Computed values

Na₂TiTeO₆ [R-3] / TASK / electron band mass: 0.54 m0
AgHg₂GaS₄ [I-42m], (001) in-plane biaxial strain of -1% / HISS+SOC / minimum optical phonon frequency ω_min at the Γ point (imaginary modes negative): 34.13 cm-1
In₂Al₃As₃P₂ [R3m] / rSCAN (remark: doubtful: it includes the strain energy of another functional's geometry) / formation energy: -0.54 eV/atom
AgZn₂InO₄ [I-42m], -3% axial strain in the [110] direction / LDA / volume per atom: 13.1 Å³ per atom
ZnNbF6 [P312], at 20 GPa / SevenNet-l3i5 (machine-learned potential) / volume per atom: 11.0 Å³ per atom
Nb₅Mo₃ [P4/mmm] / PET-OMat-S (machine-learned potential) / B0: 198 GPa
YPd₂Ge₂ [I4/mmm] / PET-OMAD-S (machine-learned potential) / minimum optical phonon frequency ω_min at the Γ point (imaginary modes negative): 73.30 cm-1
NaLi2AlF6 [R-3] / r2SCAN / calculated minimum vertical band gap: 8.823 eV
NaAgLiRhH₆ [F-43m] / PBEsol / B0: 61 GPa
TiVTaS6 [P3m1], on the lattice of TiSnTaS6 / rVV10 / average nearest-neighbour interatomic distance: 2.479 Å / average of the 6 shortest interatomic distances from the V site: 2.444 Å
In₆P₂AsSb₃ [P3m1] / TASK / calculated energy gap: 0.00 eV
Mg3ZnO4 [Pmmm], at 4 GPa / PBEsol (remark: without LO-TO splitting) / maximum zone-center phonon frequency (no LO-TO splitting): 579 cm-1
α-SnS [Pnma] / HSEsol / calculated minimum vertical band gap: 1.638 eV; vs experimental value: smallest direct gap 1.3 eV (orthorhombic, bulk)
BaLaZn₂Si₂ [P-3m1], (0001) in-plane biaxial strain of -1% / MS1 / mean density of states in a window of roughly ±0.2 eV centred on EF: 0.518 states/eV per atom
Ba₂SrPbPt₂O₆ [Cm], (010) in-plane biaxial strain of +1.6% / SevenNet-l3i5 (machine-learned potential) / strain energy: 10.10 meV per atom / average in-plane stress (σxx + σyy)/2 (tensile > 0): 1.927 GPa
InGa₂Al₃N₆ [P3m1] / PBEsol / formation energy: -0.87 eV/atom
Hf₂Si [I4/mcm], +2% axial strain in the [110] direction / PBEsol / mean density of states in a window of roughly ±0.2 eV centred on EF: 0.401 states/eV per atom / strain energy: 5.117 meV per atom / axial stress under uniaxial loading (tensile positive): 4.487 GPa
CoTaO₃ [R-3] / SCAN+rVV10 / net magnetization: 0.40 μB/atom
YNi₄Sn [Cmmm] / HSE06 / volume per atom: 15.0 Å³ per atom
LaAgZnAs₂ [P3m1] / HSE12s / calculated energy gap: 0.72 eV
Rb₂CaMgAs₂ [P-4m2] / PBEsol (remark: without LO-TO splitting) / maximum zone-center phonon frequency (no LO-TO splitting): 247 cm-1
Tl2InH3F6 [C2/m] / N12 / harmonic average of the effective mass of holes over crystal directions: 2.945 m0
Cd₂ZrO₄ [Imma] / PBEsol / B0: 133 GPa
A15 V₃Sn, +1% biaxial strain in (001), no Poisson relaxation / PBEsol / mean density of states in a window of roughly ±0.2 eV centred on EF: 1.591 states/eV per atom / strain energy: 3.188 meV per atom / average in-plane stress (σxx + σyy)/2 (tensile > 0): 3.523 GPa